Computed values

amorphous oxide of In and Zn in the atomic ratio 1:2, Zn atom (bonded to 5 O; 3.88 Å from the defect) at an O vacancy (charge 0; the missing O was bonded to 4 Zn; nearest metals Zn at 1.4 Å, Zn at 1.6 Å, Zn at 1.7 Å, Zn at 2.3 Å and Zn at 3.1 Å) by HSE06 on r²SCAN geometries (remark: such values missed their lab check; a learned potential made the glass) -> quadrupole coupling C_Q of ⁶⁷Zn -11.0 MHz
Ge(100)-(2×1) with one OH and one H coadsorbed on each dimer in a non-alternating arrangement along the row, surface Ge atom (bonded to H and 2 Ge, and to O of the adsorbate; 1.5 Å below the adsorbate-free surface's top heavy atom) beside reacted N2O (split into N2 (with no bond to the surface) and O (on Ge)), θ = 0.78 nm⁻² by r²SCAN+rVV10 (remark: other products may be lower) -> bond length Ge-H 1.54 Å, bond length Ge-Ge 2.45 Å, bond length Ge-O (to the adsorbate) 1.79 Å
a-InGaZnO₄ surface at a coverage of 6.9 OH/nm², band of the O-H stretch of weakly hydrogen-bonded OH bonded to Ga (one mode per cell) at the reacting site before the step O-H* + MoO2Cl2 → O-MoO2Cl* + HCl, cell area 1.2 nm² by rev-vdW-DF2 (remark: not checked against measurements; one small patch, and a learned potential made the glass) -> infrared intensity (per cell, field normal to the surface) 6.0 km/mol
reaction TiCpCl3* + SiH3* → TiCpCl2* + SiH3Cl* on Si/Ti-terminated Ti5Si3(0001) by harmonic transition-state theory on RPBE//rev-vdW-DF2 (remark: the program warned about an electronic state) -> log10 of the forward rate constant in s⁻¹ (200 °C, per site at unit coverages) -12.5, log10 of the forward rate constant in s⁻¹ (300 °C, per site at unit coverages) -8.1, log10 of the forward rate constant in s⁻¹ (400 °C, per site at unit coverages) -5.0
GaN, point defect Irᵢ, charge 0, spin 1/2, about Cs symmetry, nucleus: Ga with 4 N at 1.91 to 2.06 Å and 1 Ir at 2.43 Å, 2.43 Å from the atom with the most spin, mean of 2 alike by DD-PBE0 on HSE06 geometries -> net spin on the atom (in its Voronoi cell) 0.011 electrons
Au on Ti's site in amorphous Ti38B25N37, mean over sites by RPBE on r²SCAN geometries (remark: not checked against measurements; a learned potential made the glass) -> substitution energy (against bulk Au and bulk Ti) 3.78 eV
polar orthorhombic (Pca21) HfO2 with Gd on 12.5% of the cation sites and compensating vacancies on 3.12% of the O sites, (001) film at -2% biaxial strain, one quasi-random Hf28Gd4O62 cell, uniform polarization reversal with the polar and spacer layers swapping roles by r²SCAN+rVV10 (remark: this method missed its lab check; includes an atom's hop to another site; real films switch at far lower fields) -> intrinsic coercive field from the path's steepest slope (forward) 11.1 MV/cm, intrinsic coercive field from the path's steepest slope (backward) 2.9 MV/cm
Al₂MgO₄ spinel (#227), point defect Li_Al by HSE06 hybrid DFT -> distance from the Li atom to its nearest neighbour, O (charge -2) 2.07 Å, displacement of the Li atom from the lattice site (charge -2) 0.02 Å
HF + Sc(OH)₂(NHScF(OH)(H₂O))(H₂O) → Sc(OH)₂(NH₂)(H₂O) + ScF₂(OH)(H₂O) in aqueous solution, un-ionized molecules at 1 M in pure water, without explicit solvation by r²SCAN-D4/SMD//B3LYP-D4 (remark: checked against only a few measurements; the continuum hydrates HF too weakly) -> Gibbs energy of reaction at 25 °C -116.9 kJ/mol
GaSb (F-43m) with 6.25% of the Ga atoms replaced by Mg (1.1×10²¹ cm⁻³), periodically repeated neutral impurity, at the pure host's r2SCAN+rVV10 lattice constants, SOC not included by HSE06 on r²SCAN geometries (remark: this method missed its lab check) -> calculated change in the band gap on doping (between the host-like band edges) 0.048 eV
4H-SiC(000-1) with a single hydrogen atom chemisorbed on each first-layer C atom, etch step (*Si)3CH + H(g) → (*Si)2CH2 + *Si• (H• breaking the C-Si back bond, from the C side), 0.98 nm² surface cell by transition-state theory on HSE06-D3(BJ)//r²SCAN+rVV10 (remark: this method missed its lab check on barriers; a lower path may exist; on the hexagonally stacked one of this polytype's two terraces; semilocal DFT tends to lower or remove radicals' barriers) -> log10 of the rate of crossing the barrier in s⁻¹ (from the gas at 1 Torr, per free site, 25 °C) -14.5, log10 of the rate of crossing the barrier in s⁻¹ (from the gas at 1 Torr, per free site, 250 °C) -6.1, log10 of the rate of crossing the barrier in s⁻¹ (from the gas at 1 Torr, per free site, 600 °C) -1.6
nitrogen transfer to the surface (HCN* → CH* + N*) on Si-terminated TaSi₂(10-12) with an initial Si adatom density of 7.9 nm⁻², surface cell area 1.53 nm² by rev-vdW-DF2 (remark: this method missed its lab check on clean surfaces' barriers) -> activation barrier from the adsorbed reactant 1.11 eV, energy of the transition state relative to the gas-phase reactant -0.42 eV, energy of the transition state less that on the clean surface, both relative to the gas 0.79 eV